With r²SCAN, we obtain for YPt₃Ga₂ (space group P6₃/mmc, No. 194) an average Bader charge of Y of 1.86 e, an average Bader charge of Pt of -1.06 e and an average Bader charge of Ga of 0.66 e.